DFT results

In-Zn-O in the amorphous phase (In:Zn at. ratio 1:3), H atom (neighbours Zn at 1.62 Å (which has 3 O), Zn at 1.87 Å (4 O), In at 2.32 Å (4 O); nearest O at 2.47 and 2.60 Å) at an O vacancy holding one H (charge -1; as H on metal; the missing O was bonded to 2 In and 1 Zn; nearest metals Zn at 1.9 Å, In at 2.1 Å, In at 2.2 Å, Zn at 2.6 Å and Zn at 2.9 Å)
functional: HSE06 on r2SCAN geometries
remark: such values missed their lab check, which had only other elements; a learned potential made the glass; it may ionize in a larger cell; metals trap two of the electrons, and in HSE06 such forms are almost never as stable as charge +1
quadrupole coupling C_Q of ²H: 0.063 MHz
field-gradient asymmetry η: 0.34

initially bare hexagonal La2O3(0001), after replacing 1.7 O per nm² by 2 F each, 1.20 nm² cell
functional: r2SCAN+rVV10
mean Bader charge before the modification (surface La bonded to 1 F of the added atoms): 2.09 e
mean Bader charge after the modification (surface La bonded to 1 F of the added atoms): 2.11 e
mean length of the intact back bonds to O before the modification (surface La bonded to 1 F of the added atoms): 2.515 Å
mean length of the intact back bonds to O after the modification (surface La bonded to 1 F of the added atoms): 2.495 Å

In-Ga-Zn oxide (amorphous, 2:1:3 metal atomic ratio), In atom (bonded to 5 O at 2.03 to 2.57 Å), defect-free, melt-quenched sample 6
functional: HSE06 on r2SCAN geometries
remark: such values missed their lab check, which had only other elements; a learned potential made the glass
quadrupole coupling C_Q of ¹¹⁵In: -294 MHz

uncovered (100) face of Si0.5Ge0.5, reconstructed into asymmetric dimers with primitive (2×2) periodicity, C atom (bonded to H and 2 C; one of 5 alike) of intact adsorbed aniline, surface coverage 0.82 nm⁻²
functional: r2SCAN ΔSCF on r2SCAN+rVV10 geometries
remark: one random arrangement of the alloy; less sure, as electrons probably drifted into a level that the hole pulls down
core-level C 1s binding energy (from the vacuum level of the adsorbate-free surface, calibrated to one measured line): 290.07 eV

aluminium nitride, Hf_Al–Ca_Al center, charge -1, spin 1/2, about C1 symmetry, nucleus: Al with 4 N at 1.89 to 1.92 Å, 2.99 Å from the atom with the most spin
functional: hybrid DFT (HSE06)
quadrupole coupling eQVzz/h of ²⁷Al: -1.84 MHz
field-gradient asymmetry η: 0.71
net spin on the atom (in its Voronoi cell): 0.111 electrons
net s spin on the atom (in its PAW sphere): 0.002 electrons
net p spin on the atom (in its PAW sphere): 0.013 electrons
net d spin on the atom (in its PAW sphere): 0.011 electrons

In-Ga-Zn oxide (amorphous, 1:3:6 metal atomic ratio), O atom (bonded to 1 Ga and 3 Zn; 3.35 Å from the defect) at an O vacancy (charge 0; the missing O was bonded to 2 Ga and 2 Zn; nearest metals Ga at 1.5 Å, Zn at 1.6 Å, Zn at 2.3 Å, Ga at 2.7 Å and Ga at 3.5 Å)
functional: LAK on r2SCAN geometries
remark: such values missed their lab check; a learned potential made the glass; the sign means little, as η is near 1
quadrupole coupling C_Q of ¹⁷O: 1.92 MHz

the reaction Al(N(CH3)2)(hfac)* → Al(N(CH3)2)* + hfac* on Al/Cu-terminated θ-CuAl2(101), hfac: hexafluoroacetylacetonate
functional: harmonic transition-state theory on rev-vdW-DF2
remark: this method missed its lab check on barriers; the surface itself rearranges; a much lower path may exist; DFT didn't follow the whole path
log10 of the forward rate constant in s⁻¹ (200 °C): -3.1
log10 of the forward rate constant in s⁻¹ (300 °C): 0.0
log10 of the forward rate constant in s⁻¹ (400 °C): 2.1
log10 of the backward rate constant in s⁻¹ (300 °C, per site at unit coverages): 9.2

clean (-111)-oriented monoclinic ZrO2 surface, surface O atom (bonded to 2 Zr, and to Si of the adsorbate; 0.1 Å above the adsorbate-free surface's top heavy atom) beside reacted SiMeCl3 (split into CH3Cl2Si (on O and Zr) and Cl (on Zr)), surface coverage 0.75 nm⁻²
functional: r2SCAN on r2SCAN+rVV10 geometries
remark: other products may be lower
Bader charge of O (ground state): -1.52 e
Bader charge of O (with the core hole, counting its charge): -0.89 e

Pca2₁ ZrO2 with 6.25% Lu on cation sites, compensated by vacancies on 1.56% of O sites, (001)-oriented film at 0% epitaxial strain, biaxial, one Zr30Lu2O63 special quasirandom structure, uniform switching through the t-phase
functional: HSE06 on r2SCAN+rVV10 geometries
remark: not checked against measurements
switching barrier: 31.7 meV per formula unit

reaction Ni(Me-amd)* → Ni* + Me-amd* on Si-terminated NiSi2(111) precovered with 15.6 Ni per nm², 1.15 nm² cell, Me-amd: N,N'-dimethylacetamidinate
functional: r2SCAN+rVV10//rev-vdW-DF2
remark: this method puts whole depositions too far uphill
reaction energy (each species adsorbed separately): 0.34 eV

wolfram (space group Im-3m, #229), ordered alloy with zinc at a site fraction x = 1/16 on the tungsten sublattice, W15Zn (Pm-3m), neutral cell, [100] uniaxial tension with lateral and shear stresses relaxed
functional: DFT (r2SCAN)
remark: not checked against measurements; earlier instabilities weren't tested
ideal tensile strength (first peak of the true stress): 25.6 GPa
engineering tensile strain at the peak stress: 15 %
change in the ideal tensile strength from the pure host's: -20.7 %

gallium(III) arsenide, Na_Ga defect, overall spin moment 0 μB when the defect charge is 0, 1 μB when it is -1
functional: hybrid DFT (HSE06)
remark: the spin is unsure; may be a broken-symmetry spin state
mass-weighted displacement ΔQ between the charge states (0/-1): 5.01 amu^½ Å
largest displacement of an atom between the charge states (0/-1): 0.43 Å